Simulation summary

r2SCAN meta-GGA run on monoclinic Al2 Pd8 S1 in C2/m finished: number of electrons in occupied 4d states per Pd atom = 9.3, centre of gravity of the occupied Pd 4d states with respect to the Fermi energy = -2.96 eV, number of electrons in occupied 3p states per Al atom = 2.0, centre of gravity of the occupied Al 3p states with respect to the Fermi energy = -3.88 eV, number of electrons in occupied 3p states per S atom = 4.3, centre of gravity of the occupied S 3p states with respect to the Fermi energy = -6.08 eV
r2SCAN meta-GGA run on monoclinic Ag6 Au1 In2 in C2/m finished: number of electrons in occupied 4d states per Ag atom = 9.8, centre of gravity of the occupied Ag 4d states with respect to the Fermi energy = -5.02 eV, number of electrons in occupied 5d states per Au atom = 9.7, centre of gravity of the occupied Au 5d states with respect to the Fermi energy = -4.79 eV, number of electrons in occupied 5s states per In atom = 1.4, centre of gravity of the occupied In 5s states with respect to the Fermi energy = -5.95 eV